formula  symmetry  case  method  mean lateral strain ε_lat [%]
Hf2WMo3N6  P3m1  +0.8% uniaxial strain along [0001]  r2SCAN meta-GGA  -0.229